PBE gives a neutral silicon antisite on the tin site in SnSi2O6 in C2 (36-atom cell) an average outward relaxation of the first-neighbor shell around the defect of -0.318 Å and a maximum host-atom displacement Δr_max of 0.403 Å.
PBEsol predicts that a neutral vacant nitrogen site (site 1 of 3) in Ga4Al2N3P3 in P3m1 (36-atom cell) has an average outward relaxation of the first-neighbor shell around the defect of -0.098 Å and a maximum host-atom displacement Δr_max of 0.776 Å.
PBEsol gives a neutral vacant molybdenum site in MoP (molybdenum phosphide) in P3m1 (36-atom cell) an average outward relaxation of the first-neighbor shell around the defect of -0.052 Å and a maximum host-atom displacement Δr_max of 0.062 Å.
r2SCAN predicts that a neutral cadmium antisite on the beryllium site in Cd3BeS2Se2 in Cmm2 (32-atom cell) has an average outward relaxation of the first-neighbor shell around the defect of 0.356 Å and a maximum host-atom displacement Δr_max of 0.375 Å.
r2SCAN gives a neutral indium antisite on the phosphorus site (site 1 of 5) in ordered In0.8Ga0.2P in Cm (30-atom cell) an average outward relaxation of the first-neighbor shell around the defect of 0.172 Å and a maximum host-atom displacement Δr_max of 0.236 Å.
PBE gives a neutral vacant yttrium site in M'-type yttrium tantalate (24-atom cell) an average outward relaxation of the first-neighbor shell around the defect of 0.161 Å and a maximum host-atom displacement Δr_max of 0.295 Å.
PBEsol gives a neutral vacant tin site in Mg2TiSnO6 in R3 (40-atom cell) an average outward relaxation of the first-neighbor shell around the defect of 0.212 Å and a maximum host-atom displacement Δr_max of 0.309 Å.
PBEsol predicts that a neutral phosphorus antisite on the indium site (site 6 of 6) in ordered InP0.5As0.5 in Pm (24-atom cell) has an average outward relaxation of the first-neighbor shell around the defect of -0.137 Å and a maximum host-atom displacement Δr_max of 0.222 Å.